Computed values

With DFT (PBE), we obtain for NiPdCo2Ge4 (Pm) an electronic density of states near the Fermi level (within about 0.4 eV) of 0.418 states/eV per atom.
Calculations on a (100) film of InBi (about 10 Å thick, with As for the outermost Bi) with DFT (PBE) yield an electronic density of states near the Fermi level (within about 0.2 eV) of 0.296 states/eV per atom.
With PET-MAD-S 1.6 (machine-learned potential), we obtain for Al3Ga3Pt2Pd2La2 (P-3m1) a bulk modulus B of 103 GPa.
Calculations on a Sb-on-Se substitution (Sb_Se) in Mo2S2SeTe (P3m1) (1 in 4) with r2SCAN+D3(BJ) yield a substitutional energy of 1.80 eV.
Calculations on the (11-20) surface plane of MgGaInO4 (R3m) (6.8 Å film) with DFT (PBE) yield an average distance from each atom to its closest neighbor of 1.968 Å, a vertical distance between the film's topmost and bottommost nuclei of 5.301 Å and a separation of the closest pair of atoms of 1.869 Å.
Calculations on the (001) surface plane of AlSc2N3 (Immm) (4.6 Å film) with DFT (PBE) (remark: doubtful: it includes the strain energy of another functional's geometry) yield a surface energy σ of 2.88 J/m².
With DFT (PBE), we obtain for Mg2GeSiN4 (Pc) a unit-cell edge length a of 5.126 Å, a b-axis length of 5.429 Å and a c lattice constant of 8.325 Å.
With HSE06 hybrid DFT, we obtain for neutral Tl on the Te site (Tl_Te) (next to 2 Na, 3 Sb and 1 Tl) in TlNaSb2Te4 (P-1) (32-atom cell) a highest spin magnetic moment among all atomic sites of 0.140 μB.
Calculations on a neutral C vacancy in Zr4CN3 (Pmmm) (32-atom cell, from the pure elements) with DFT (PBE) yield a defect formation enthalpy ΔH_f of 1.65 eV.
Calculations on Cd4S2SeTe (Pm) with HSE06 hybrid DFT yield a calculated largest eigenvalue gap in the neighborhood of the Fermi level of 1.231 eV and a calculated E_LUMO − E_HOMO of 1.231 eV.
With r2SCAN meta-GGA, we obtain for a Ta-on-Zr substitution (Ta_Zr) in Zr2SrBaO6 (I-42m) (1 in 8) a unit-cell edge length a of 5.840 Å, a c lattice constant of 8.377 Å, a mean dopant–neighbour distance over the 6 closest atoms of 2.017 Å and a relative variation of the volume per atom of -0.708 %.
With MACE-MPA-0 (machine-learned potential), we obtain for O substituting for N in δ′-Ti2N (I41/amd) (1 in 10) a substitutional energy of -1.28 eV.